With harmonic transition-state theory on optB88-vdW//rev-vdW-DF2, we obtain for NO* + * → N* + O* on Rh(100), with * a surface site (remark: the same calculation in rev-vdW-DF2 missed its lab check on barriers) a log10 of the forward rate constant in s⁻¹ (200 °C) of 7.8, a log10 of the forward rate constant in s⁻¹ (300 °C) of 8.6, a log10 of the forward rate constant in s⁻¹ (400 °C) of 9.1 and a log10 of the backward rate constant in s⁻¹ (300 °C, per site at unit coverages) of -0.2.

With harmonic transition-state theory on r2SCAN+rVV10//rev-vdW-DF2, we obtain for the reaction SiFI3* → SiI3* + F* on Si-terminated Mo5Si3(110) (remark: the same calculation in rev-vdW-DF2 missed its lab check on barriers; the path may rise further; only an estimate, as no saddle converged; further bonds break past the saddle) a log10 of the forward rate constant in s⁻¹ (200 °C) of 11.8, a log10 of the forward rate constant in s⁻¹ (300 °C) of 11.9, a log10 of the forward rate constant in s⁻¹ (400 °C) of 11.9, a log10 of the backward rate constant in s⁻¹ (300 °C, per site at unit coverages) of 3.1 and a log10 of the reaction probability per collision from the gas (300 °C) of 0.0.

With harmonic transition-state theory on optB88-vdW//rev-vdW-DF2, we obtain for CoH(PF3)* dissociation to Co(PF3)* + H* on the CoSi2(110) surface exposing both Co and Si (remark: the same calculation in rev-vdW-DF2 missed its lab check on barriers) a log10 of the forward rate constant in s⁻¹ (200 °C) of 12.7, a log10 of the forward rate constant in s⁻¹ (300 °C) of 12.8, a log10 of the forward rate constant in s⁻¹ (400 °C) of 12.8 and a log10 of the backward rate constant in s⁻¹ (300 °C, per site at unit coverages) of 6.9.

Calculations on loss of one F atom from adsorbed Al(CH3)F2 to the surface, forming Al(CH3)F* and F*, on Al-terminated Ni2Al3(10-11) with harmonic transition-state theory on RPBE//rev-vdW-DF2 yield a log10 of the forward rate constant in s⁻¹ (200 °C) of 8.5, a log10 of the forward rate constant in s⁻¹ (300 °C) of 9.4, a log10 of the forward rate constant in s⁻¹ (400 °C) of 9.9, a log10 of the backward rate constant in s⁻¹ (300 °C, per site at unit coverages) of 11.8 and a log10 of the reaction probability per collision from the gas (300 °C) of 0.0.

Calculations on the decomposition of surface-bound CH2CH(CH2)O to surface-bound CH2CHCH2 and oxygen adatom on Ir(100) with harmonic transition-state theory on RPBE//rev-vdW-DF2 yield a log10 of the forward rate constant in s⁻¹ (200 °C) of 7.9, a log10 of the forward rate constant in s⁻¹ (300 °C) of 8.9, a log10 of the forward rate constant in s⁻¹ (400 °C) of 9.7 and a log10 of the backward rate constant in s⁻¹ (300 °C, per site at unit coverages) of 4.7.

With harmonic transition-state theory on rev-vdW-DF2, we obtain for SiFCH3* dissociation into CH3* and SiF* on Pt(111) (remark: this method missed its lab check on barriers) a log10 of the forward rate constant in s⁻¹ (200 °C) of 6.4, a log10 of the forward rate constant in s⁻¹ (300 °C) of 7.4, a log10 of the forward rate constant in s⁻¹ (400 °C) of 8.1 and a log10 of the backward rate constant in s⁻¹ (300 °C, per site at unit coverages) of 5.2.

Calculations on the reaction Ti(CH3NCH2)(N(CH3)2)* → Ti(N(CH3)2)* + CH3NCH2* on Al-terminated Al3Ti(110) precovered with 8.6 C per nm² (1.4 nm² cell) with harmonic transition-state theory on optB88-vdW//rev-vdW-DF2 (remark: the same calculation in rev-vdW-DF2 missed its lab check on clean surfaces' barriers; the surface itself rearranges; the layer rearranges into a higher form than its reference, and a lower one may exist; the layer has a lower arrangement that the search missed; the barrier may be too high, as the path starts above the reactants' lowest state; may include a further rebuilding of the surface) yield a log10 of the forward rate constant in s⁻¹ (200 °C) of -3.1, a log10 of the forward rate constant in s⁻¹ (300 °C) of -0.2 and a log10 of the forward rate constant in s⁻¹ (400 °C) of 1.9.

With harmonic transition-state theory on optB88-vdW//rev-vdW-DF2, we obtain for the reaction Zr(N(CH3)2)3(Cp)* → Zr(N(CH3)2)3* + (Cp)* on Al-terminated D023-ZrAl3(110) (remark: the same calculation in rev-vdW-DF2 missed its lab check on barriers; only an estimate, as no saddle converged) a log10 of the forward rate constant in s⁻¹ (200 °C) of 1.6, a log10 of the forward rate constant in s⁻¹ (300 °C) of 3.8, a log10 of the forward rate constant in s⁻¹ (400 °C) of 5.4, a log10 of the backward rate constant in s⁻¹ (300 °C, per site at unit coverages) of -3.4 and a log10 of the reaction probability per collision from the gas (300 °C) of -3.1.

Calculations on the reaction HfBr4* + Si* → HfBr3* + SiBr* on Si-terminated HfSi(210) (axes b < c < a) with harmonic transition-state theory on optB88-vdW//rev-vdW-DF2 (remark: the same calculation in rev-vdW-DF2 missed its lab check on barriers) yield a log10 of the forward rate constant in s⁻¹ (200 °C, per site at unit coverages) of -1.7, a log10 of the forward rate constant in s⁻¹ (300 °C, per site at unit coverages) of 0.8, a log10 of the forward rate constant in s⁻¹ (400 °C, per site at unit coverages) of 2.5 and a log10 of the backward rate constant in s⁻¹ (300 °C, per site at unit coverages) of 3.3.

Calculations on Si2H6* → SiH3SiH2* + H* on Ru(10-15) already carrying 8.9 × 10¹⁴ O adatoms/cm² (1.35 nm² cell) with harmonic transition-state theory on rev-vdW-DF2 (remark: this method missed its lab check on clean surfaces' barriers; it may split as it lands; the search may have missed a lower arrangement of the layer; the barrier may be too low, as DFT didn't follow the whole path) yield a log10 of the forward rate constant in s⁻¹ (200 °C) of 12.8, a log10 of the forward rate constant in s⁻¹ (300 °C) of 12.9 and a log10 of the forward rate constant in s⁻¹ (400 °C) of 13.0.

Calculations on loss of one F atom from adsorbed AlFI to the surface, forming AlI* and F*, on Al-terminated NiAl(100) with harmonic transition-state theory on optB88-vdW//rev-vdW-DF2 (remark: the same calculation in rev-vdW-DF2 missed its lab check on barriers) yield a log10 of the forward rate constant in s⁻¹ (200 °C) of 9.6, a log10 of the forward rate constant in s⁻¹ (300 °C) of 10.1, a log10 of the forward rate constant in s⁻¹ (400 °C) of 10.5 and a log10 of the backward rate constant in s⁻¹ (300 °C, per site at unit coverages) of 6.3.

Calculations on the reaction Al(CH3CH(CH2)CH3)I* → Al(CH3CH(CH2)CH3)* + I* on Al/Cu-terminated θ-CuAl2(101) with harmonic transition-state theory on RPBE//rev-vdW-DF2 yield a log10 of the forward rate constant in s⁻¹ (200 °C) of 9.3, a log10 of the forward rate constant in s⁻¹ (300 °C) of 9.9, a log10 of the forward rate constant in s⁻¹ (400 °C) of 10.3 and a log10 of the backward rate constant in s⁻¹ (300 °C, per site at unit coverages) of 7.7.

Calculations on surface Al(CH3)3 splitting into Al(CH3)2 and CH3, all adsorbed, on Al/Co-terminated CoAl(110) precovered with 6.6 CH3 per nm² (0.91 nm² cell) with harmonic transition-state theory on optB88-vdW//rev-vdW-DF2 (remark: the same calculation in rev-vdW-DF2 missed its lab check on clean surfaces' barriers; the layer rearranges into a higher form than its reference, and a lower one may exist; only an estimate, as no saddle converged; DFT didn't follow the whole path) yield a log10 of the forward rate constant in s⁻¹ (200 °C) of -11.1, a log10 of the forward rate constant in s⁻¹ (300 °C) of -7.5, a log10 of the forward rate constant in s⁻¹ (400 °C) of -4.9 and a log10 of the reaction probability per collision from the gas (300 °C, if the layer doesn't block it) of -18.7.

With harmonic transition-state theory on rev-vdW-DF2, we obtain for the dissociation of adsorbed NH3 to adsorbed NH2 and H on Mo(110) with 2.3 preadsorbed acetylacetonate ligands per nm² (1.75 nm² cell, acac: acetylacetonate) (remark: this method missed its lab check on clean surfaces' barriers; the layer has a lower arrangement that the search missed) a log10 of the forward rate constant in s⁻¹ (200 °C) of 6.2, a log10 of the forward rate constant in s⁻¹ (300 °C) of 7.4 and a log10 of the forward rate constant in s⁻¹ (400 °C) of 8.2.

Calculations on the reaction Al(EtCp)(CH3)2* → Al(CH3)2* + (EtCp)* on Al-terminated RuAl(100) with harmonic transition-state theory on rev-vdW-DF2 (remark: this method missed its lab check on barriers; an adsorbate's ring lies on the surface, and has nearly left its metal) yield a log10 of the forward rate constant in s⁻¹ (200 °C) of 7.7, a log10 of the forward rate constant in s⁻¹ (300 °C) of 8.5 and a log10 of the forward rate constant in s⁻¹ (400 °C) of 9.0.

With harmonic transition-state theory on optB88-vdW//rev-vdW-DF2, we obtain for SiH3CH3* → CH3* + SiH3* on Cl-precovered, Si-terminated Mo3Si(110) (8.9 Cl/nm²) (1.35 nm² cell) (remark: the same calculation in rev-vdW-DF2 missed its lab check on clean surfaces' barriers; the layer rearranges into a higher form than its reference, and a lower one may exist) a log10 of the forward rate constant in s⁻¹ (200 °C) of -23.1, a log10 of the forward rate constant in s⁻¹ (300 °C) of -17.5, a log10 of the forward rate constant in s⁻¹ (400 °C) of -13.5, a log10 of the backward rate constant in s⁻¹ (300 °C, per site at unit coverages) of 0.9 and a log10 of the reaction probability per collision from the gas (300 °C, if the layer doesn't block it) of -30.2.

Calculations on the reaction MoOCl4* → MoCl4* + O* on Si-terminated tetragonal MoSi2(112) precovered with 16.9 Si per nm² (1.24 nm² cell) with harmonic transition-state theory on optB88-vdW//rev-vdW-DF2 (remark: the same calculation in rev-vdW-DF2 missed its lab check on clean surfaces' barriers; the surface itself rearranges; the layer rearranges into a lower form than its reference; the layer has a lower arrangement that the search missed; counts from the reactant's rearranged layer; only an estimate, as no saddle converged) yield a log10 of the forward rate constant in s⁻¹ (200 °C) of 10.3, a log10 of the forward rate constant in s⁻¹ (300 °C) of 10.7, a log10 of the forward rate constant in s⁻¹ (400 °C) of 11.0 and a log10 of the backward rate constant in s⁻¹ (300 °C, per site at unit coverages) of -2.7.

Calculations on the reaction SiHCl3* → SiHCl2* + Cl* on Ru/Si-terminated CsCl-type RuSi(110) precovered with 14.4 Si per nm² (0.97 nm² cell) with harmonic transition-state theory on optB88-vdW//rev-vdW-DF2 (remark: the same calculation in rev-vdW-DF2 missed its lab check on clean surfaces' barriers; the surface itself rearranges) yield a log10 of the forward rate constant in s⁻¹ (200 °C) of 4.7, a log10 of the forward rate constant in s⁻¹ (300 °C) of 6.0, a log10 of the forward rate constant in s⁻¹ (400 °C) of 7.0, a log10 of the backward rate constant in s⁻¹ (300 °C, per site at unit coverages) of 0.2 and a log10 of the reaction probability per collision from the gas (300 °C) of -5.7.

With harmonic transition-state theory on RPBE//rev-vdW-DF2, we obtain for the reaction Ta((CH3)3CN)(N(CH3)2)2* → Ta((CH3)3CN)(N(CH3)2)* + N(CH3)2* on N-terminated ε-TaN(10-11) a log10 of the forward rate constant in s⁻¹ (200 °C) of 6.6, a log10 of the forward rate constant in s⁻¹ (300 °C) of 7.8, a log10 of the forward rate constant in s⁻¹ (400 °C) of 8.7 and a log10 of the backward rate constant in s⁻¹ (300 °C, per site at unit coverages) of 5.4.

With harmonic transition-state theory on optB88-vdW//rev-vdW-DF2, we obtain for Rh(CH2CHCH2)(CO)2* → Rh(CH2CHCH)(CO)2* + H* on Al/Rh-terminated RhAl(110) with 2.0 preadsorbed CH2CHCH2 per nm² (1.01 nm² cell) (remark: the same calculation in rev-vdW-DF2 missed its lab check on clean surfaces' barriers; may be too fast, as any rise to the separated fragments isn't counted) a log10 of the forward rate constant in s⁻¹ (200 °C) of 3.4, a log10 of the forward rate constant in s⁻¹ (300 °C) of 5.1, a log10 of the forward rate constant in s⁻¹ (400 °C) of 6.4 and a log10 of the reaction probability per collision from the gas (300 °C, if the layer doesn't block it) of 0.0.

Calculations on the decomposition of surface-bound CH3NC(CH3)NC to surface-bound CH2NC(CH3)NC and hydrogen adatom on Co(0001) with harmonic transition-state theory on optB88-vdW//rev-vdW-DF2 (remark: the same calculation in rev-vdW-DF2 missed its lab check on barriers) yield a log10 of the forward rate constant in s⁻¹ (200 °C) of 4.5, a log10 of the forward rate constant in s⁻¹ (300 °C) of 5.9, a log10 of the forward rate constant in s⁻¹ (400 °C) of 6.8 and a log10 of the backward rate constant in s⁻¹ (300 °C, per site at unit coverages) of 7.0.

With harmonic transition-state theory on rev-vdW-DF2, we obtain for the reaction Ni(tmeda)Cl2* + SiCl3* → Ni(tmeda)Cl* + SiCl4* on Ni/Si-terminated NiSi(010) (axes b < a < c) (tmeda: tetramethylethylenediamine) (remark: this method missed its lab check on barriers) a log10 of the forward rate constant in s⁻¹ (200 °C, per site at unit coverages) of -4.3, a log10 of the forward rate constant in s⁻¹ (300 °C, per site at unit coverages) of -1.4, a log10 of the forward rate constant in s⁻¹ (400 °C, per site at unit coverages) of 0.7 and a log10 of the backward rate constant in s⁻¹ (300 °C, per site at unit coverages) of 2.9.

Calculations on the reaction Ni(CH2CHCH2)(Cp)* → Ni(Cp)* + CH2CHCH2* on Si-terminated NiSi2(111) precovered with 5.2 CH3 per nm² (1.15 nm² cell) with harmonic transition-state theory on RPBE//rev-vdW-DF2 (remark: DFT didn't follow the whole path; may be too fast, as any rise to the separated fragments isn't counted; the reactant is unbound in this method, so this means little) yield a log10 of the forward rate constant in s⁻¹ (200 °C) of 10.9, a log10 of the forward rate constant in s⁻¹ (300 °C) of 11.5 and a log10 of the forward rate constant in s⁻¹ (400 °C) of 11.9.

Calculations on the reaction cyclo[CH(SiCl2)CHCHCHCH]* → (Cp)* + SiCl2* on Si/Ti-terminated C54-TiSi2(131) (axes a < b < c) with harmonic transition-state theory on RPBE//rev-vdW-DF2 yield a log10 of the forward rate constant in s⁻¹ (200 °C) of 6.4, a log10 of the forward rate constant in s⁻¹ (300 °C) of 7.7, a log10 of the forward rate constant in s⁻¹ (400 °C) of 8.6 and a log10 of the backward rate constant in s⁻¹ (300 °C, per site at unit coverages) of -5.2.

Calculations on SiH2I2* → SiH2I* + I* on TaSi2(10-12), Si-terminated, 7.9 CH3 nm⁻² precoverage (1.53 nm² cell) with harmonic transition-state theory on RPBE//rev-vdW-DF2 (remark: the surface itself rearranges; an adsorbed state may be short-lived; it may split as it lands; the layer has a lower arrangement that the search missed; a lower path, on which other bonds change too, may exist; the barrier may be too low, as DFT didn't follow the whole path; the reactant is unbound in this method, so this means little) yield a log10 of the forward rate constant in s⁻¹ (200 °C) of -15.8, a log10 of the forward rate constant in s⁻¹ (300 °C) of -10.9 and a log10 of the forward rate constant in s⁻¹ (400 °C) of -7.4.

With harmonic transition-state theory on r2SCAN+rVV10//rev-vdW-DF2, we obtain for the reaction Cu(hfac)2* + H* → Cu(hfac)* + Hhfac* on Cu(111) (Hhfac: hexafluoroacetylacetone (enol), hfac: hexafluoroacetylacetonate) (remark: the same calculation in rev-vdW-DF2 missed its lab check on barriers; a lower path, on which other bonds change too, may exist; a lower minimum lies just before the saddle; only an estimate, as no saddle converged) a log10 of the forward rate constant in s⁻¹ (200 °C, per site at unit coverages) of 2.2, a log10 of the forward rate constant in s⁻¹ (300 °C, per site at unit coverages) of 4.1 and a log10 of the forward rate constant in s⁻¹ (400 °C, per site at unit coverages) of 5.5.

With harmonic transition-state theory on RPBE//rev-vdW-DF2, we obtain for Hf(NH3)I4* dissociation to Hf(NH3)I3* + I* on the HfN(100) surface exposing both Hf and N a log10 of the forward rate constant in s⁻¹ (200 °C) of 7.6, a log10 of the forward rate constant in s⁻¹ (300 °C) of 8.4, a log10 of the forward rate constant in s⁻¹ (400 °C) of 9.0 and a log10 of the backward rate constant in s⁻¹ (300 °C, per site at unit coverages) of 8.6.

Calculations on WOF4* dissociation into WOF3* and F* on the Si-terminated (112) surface of tetragonal WSi2 with 12.1 preadsorbed O atoms per nm² (1.24 nm² cell) with harmonic transition-state theory on r2SCAN+rVV10//rev-vdW-DF2 (remark: the same calculation in rev-vdW-DF2 missed its lab check on clean surfaces' barriers; the surface itself rearranges; an adsorbed state may be short-lived; it may split as it lands; the barrier may be too high, as the path starts above the reactants' lowest state; the layer rearranges into a higher form than its reference, and a lower one may exist; may include a further rebuilding of the surface; DFT didn't follow the whole path; an earlier saddle may be higher) yield a log10 of the forward rate constant in s⁻¹ (200 °C) of 9.4, a log10 of the forward rate constant in s⁻¹ (300 °C) of 10.0 and a log10 of the forward rate constant in s⁻¹ (400 °C) of 10.4.